Calculated properties

InGa$_4$AlP$_6$ (No. 8)
functional: PET-OMat-S (machine-learned potential)
shear modulus (Hill average): 44.49 GPa
Young's modulus (Hill average): 110.8 GPa

La$_2$Y$_2$Si$_3$ (No. 187)
functional: PET-OMAD-S (machine-learned potential)
shear modulus (Hill average): 11.28 GPa
Young's modulus (Hill average): 31.60 GPa
elastic constant C11: 73.07 GPa
elastic constant C12: 61.57 GPa
elastic constant C13: 34.65 GPa
elastic constant C33: 76.15 GPa

Ca$_2$ScTaO$_6$ (No. 25)
functional: GGA-PBE
shear modulus (Hill average): 48.22 GPa
Young's modulus (Hill average): 125.6 GPa
Poisson's ratio (Hill average): 0.302
longitudinal speed of sound in a polycrystal: 5.872 km/s
transverse speed of sound in a polycrystal: 3.128 km/s

MnAu (No. 221)
functional: CHGNet 0.3.0 (machine-learned potential)
remark: not the ground state
shear modulus (Hill average): 15.16 GPa
Young's modulus (Hill average): 43.30 GPa
elastic constant C11: 107.6 GPa
elastic constant C12: 96.70 GPa
elastic constant C44: 29.23 GPa
Poisson's ratio (Hill average): 0.428

PtPdNi2 (C2/m)
functional: EAM (force field)
shear modulus (Hill average): 57.07 GPa
Young's modulus (Hill average): 156.2 GPa
Poisson's ratio (Hill average): 0.368
longitudinal speed of sound in a polycrystal: 4.493 km/s
transverse speed of sound in a polycrystal: 2.053 km/s
elastic Debye temperature: 294.1 K

Ti2Ta (P3m1)
functional: EAM (force field)
shear modulus (Hill average): 42.42 GPa
Young's modulus (Hill average): 114.9 GPa
elastic constant C11: 220.6 GPa
elastic constant C12: 101.1 GPa
elastic constant C13: 76.55 GPa
elastic constant C33: 237.2 GPa

tetragonal germanium(IV) sulfide (No. 122)
functional: PBE+D3(BJ)
shear modulus (Hill average): 16.48 GPa
Young's modulus (Hill average): 40.55 GPa
elastic constant C11: 45.22 GPa
elastic constant C12: 1.23 GPa
elastic constant C13: 28.59 GPa
measured: GeS2 (amorphous): shear modulus 8.9 GPa, Young's modulus 20 GPa

Fe$_2$CrO$_4$ (chromium ferrite) (No. 74)
functional: MACE-MPA-0 (machine-learned potential)
shear modulus (Hill average): 52.66 GPa
Young's modulus (Hill average): 142.0 GPa
Poisson's ratio (Hill average): 0.348
longitudinal speed of sound in a polycrystal: 6.918 km/s
transverse speed of sound in a polycrystal: 3.337 km/s
elastic Debye temperature: 495.9 K